B3LYP-D4/C-PCM predicts that the first transition state in the aqueous cleavage of the B-F bond of [B(OH)3-F]⁻ by acid hydrolysis with H3O⁺ (3 further explicit waters, etchant at 1 mol/L, dissociative path; at this point: B-F breaks and H transfer) has a B-F distance (bond to the leaving group) of 1.902 Å and a magnitude of the imaginary frequency of 319 cm-1. ωB97X-D3(BJ) predicts that the transition state for the gas-phase ligand-exchange reaction WF6 + BH3 → WHF5 + BH2F (2-step reaction in the singlet state, step 1) has a B-F distance (bond that the reaction forms) of 1.87 Å and a B-F Mayer bond order (bond that the reaction forms) of 0.27. ωB97X-D3(BJ) gives the product-side complex on the gas-phase ligand-exchange pathway from InF3 + BH3 to InHF2 + BH2F (spin singlet) a B-F distance (bond that the reaction forms) of 1.52 Å and a B-F Mayer bond order (bond that the reaction forms) of 0.68.